{"compound": "tetragonal LaIrSiP", "space_group": "P4/nmm", "method": "DFT (r2SCAN)", "shortest Si–P distance [Å]": 2.23, "shortest Ir–Si distance [Å]": 2.39, "shortest La–P distance [Å]": 2.99}
{"compound": "tetragonal Pt4Zn", "space_group": "I4/m", "method": "DFT (r2SCAN)", "shortest Pt–Zn distance [Å]": 2.72}
{"compound": "monoclinic TlBa6Te2I3", "space_group": "C2/m", "method": "r²SCAN+rVV10", "shortest Tl–Ba distance [Å]": 3.36, "shortest Ba–Te distance [Å]": 3.47, "shortest Ba–I distance [Å]": 3.62}
{"compound": "rhombohedral CdIn4Sb4Se", "space_group": "R3m", "method": "r²SCAN+rVV10", "shortest In–Se distance [Å]": 2.63, "shortest Cd–Sb distance [Å]": 2.77, "shortest Cd–Se distance [Å]": 2.77, "shortest In–Sb distance [Å]": 2.80}
{"compound": "monoclinic RbHoSiSe4", "space_group": "P2_1/m", "method": "r²SCAN+rVV10", "shortest Si–Se distance [Å]": 2.24, "shortest Ho–Se distance [Å]": 2.84, "shortest Rb–Se distance [Å]": 3.32}
{"compound": "La2Au3GaAl4", "space_group": "P-4m2", "method": "DFT (r2SCAN)", "shortest Au–Al distance [Å]": 2.52, "shortest Ga–Al distance [Å]": 2.62, "shortest La–Al distance [Å]": 3.34}
{"compound": "tetragonal Zr3Co2Au", "space_group": "P4/mmm", "method": "DFT (r2SCAN)", "shortest Zr–Co distance [Å]": 2.77, "shortest Zr–Au distance [Å]": 2.97}
{"compound": "Zr6Fe2Ir", "space_group": "Immm", "method": "DFT (r2SCAN)", "Fe–Fe nearest-neighbor distance [Å]": 2.10, "shortest Zr–Fe distance [Å]": 2.56, "shortest Zr–Ir distance [Å]": 2.77}
{"compound": "Pd5CuAu2", "space_group": "I4/mmm", "method": "DFT (r2SCAN)", "shortest Cu–Au distance [Å]": 2.75, "shortest Pd–Au distance [Å]": 2.75, "Pd–Pd nearest-neighbor distance [Å]": 2.75}
{"compound": "LaIn3", "space_group": "P63/mmc", "method": "DFT (r2SCAN)", "In–In nearest-neighbor distance [Å]": 3.13, "shortest La–In distance [Å]": 3.37}
{"compound": "tetragonal ScVP", "space_group": "P4/nmm", "method": "DFT (r2SCAN)", "shortest V–P distance [Å]": 2.49, "shortest Sc–P distance [Å]": 2.68}
{"compound": "Sc5Pd2", "space_group": "Cccm", "method": "DFT (r2SCAN)", "shortest Sc–Pd distance [Å]": 2.62}